When the (110) face of chalcopyrite MgSnAs2 (No. 122) is calculated with HSE06, as a correction to r²SCAN+rVV10, the HSE06-calculated ionization energy (IE) is 5.50 eV and the depth of the HSE06 conduction band minimum below the vacuum level is 4.32 eV.

We ran HSE06, as a correction to r²SCAN+U+rVV10 on the (0001) face of ZnMn3O7·3H2O (No. 148) and found that its HSE06-calculated ionization energy (IE) is 7.02 eV and its HSE06 electron affinity of the most stable surface is 3.38 eV.

When the (010) face of RbCuThTe3 (No. 63) (against: InP) is calculated with HSE06, as a correction to r²SCAN+rVV10, the HSE06-calculated ionization energy (IE) is 3.43 eV and the depth of the HSE06 conduction band minimum below the vacuum level is 1.75 eV.

We ran HSE06, as a correction to r²SCAN+rVV10 on the (010) face of MgB2C2 (No. 58) and found that its HSE06-calculated ionization energy (IE) is 2.44 eV and its depth of the HSE06 conduction band minimum below the vacuum level is 0.25 eV.

We ran HSE06, as a correction to r²SCAN+rVV10 on the (100) surface of Cd5OS4 (I-4m2) and found that its HSE06-calculated ionization energy (IE) is 6.61 eV and its HSE06 electron affinity of the most stable surface is 4.79 eV.

When the (10-11) face of Cu3VTe3Se (No. 160) is calculated with HSE06, as a correction to r²SCAN+rVV10, the HSE06-calculated ionization energy (IE) is 4.49 eV and the depth of the HSE06 conduction band minimum below the vacuum level is 3.43 eV.

We ran HSE06, as a correction to r²SCAN+U+rVV10 on the (001) face of NiTeO3 (No. 62) and found that its HSE06-calculated ionization energy (IE) is 6.14 eV and its HSE06 electron affinity of the most stable surface is 2.33 eV.

We ran HSE06, as a correction to r²SCAN+rVV10 on the (110) surface of chalcopyrite LiGaTe2 (I-42d) (remark: about 0.4 eV less on a face of like energy) and found that its HSE06-calculated ionization energy (IE) is 5.90 eV and its depth of the HSE06 conduction band minimum below the vacuum level is 3.40 eV.

We ran HSE06, as a correction to r²SCAN+rVV10 on the (010) face of ordered CdTe0.75Se0.25 (No. 25) and found that its HSE06-calculated ionization energy (IE) is 5.69 eV and its depth of the HSE06 conduction band minimum below the vacuum level is 4.21 eV.

We ran HSE06, as a correction to r²SCAN+rVV10 on the (010) face of Na2BaSi4 (No. 46) and found that its HSE06-calculated ionization energy (IE) is 3.00 eV and its depth of the HSE06 conduction band minimum below the vacuum level is 1.48 eV.

When the (100) face of BaSrMgTeO6 (No. 216) is calculated with HSE06, as a correction to r²SCAN (remark: from the mean of two faces 1.7 eV apart; about 0.9 eV less on a face of like energy), the HSE06-calculated ionization energy (IE) is 6.04 eV and the depth of the HSE06 conduction band minimum below the vacuum level is 1.70 eV.

When the (010) face of Mg2CdS3 (No. 9) (atoms: as cut, against: GaAs) is calculated with HSE06, as a correction to r²SCAN+rVV10, the HSE06-calculated ionization energy (IE) is 5.99 eV and the depth of the HSE06 conduction band minimum below the vacuum level is 2.35 eV.